Computed values

PBE run on Sn2CO6 (C222) finished: cell length a = 5.468 Å, unit-cell edge length b = 9.140 Å, c = 6.074 Å, mass density = 3.779 g/cm^3, mean nearest-neighbour (NN) spacing = 1.643 Å